Simulation summary

Crystal & System & Method & Remark & Result \\
\hline
W(110) with half a monolayer of O adsorbed at three-fold hollows in a (2×1) pattern & Si atom (in SiH3; bonded to 3 H, and to 3 W of the surface) of the adsorbed product of the step SiH3(NiPr2) → SiH3* + NiPr2*, surface coverage 0.88 nm⁻² & r²SCAN+rVV10 & the product may have lower forms & shortest Si–H bond length 1.49 Å; maximum Si–H bond length 1.64 Å; distance from Si to the nearest surface W atom 2.61 Å; longest adsorbate–surface Si–W bond 3.08 Å; perpendicular height above the outermost heavy atom of the adsorbate-free substrate 1.0 Å \\
clean h-La2O3(0001) surface & Si atom (in SiH3; bonded to 3 H, and to 2 La of the surface) of reacted Si2H6 (split into SiH3 (on O) and SiH3 (on La)), surface coverage 0.83 nm⁻² & r²SCAN+rVV10 & other products may be lower & shortest Si–H bond length 1.50 Å; maximum Si–H bond length 1.55 Å; distance from Si to the nearest surface La atom 3.27 Å; longest adsorbate–surface Si–La bond 3.32 Å; perpendicular height above the outermost heavy atom of the adsorbate-free substrate 1.9 Å \\
clean Cu2O(111) & Si atom (in H8NSi3; bonded to 3 H and N) of reacted trisilylamine (split into H8NSi3 (on Cu and O) and H (on Cu)), surface coverage 0.81 nm⁻² & r²SCAN+rVV10 & another termination may be more stable; the surface is metastable, as it has a lower form; other products may be lower & shortest Si–H bond length 1.47 Å; maximum Si–H bond length 1.54 Å; interatomic distance between bonded Si and N atoms 1.74 Å; perpendicular height above the outermost heavy atom of the adsorbate-free substrate 1.7 Å \\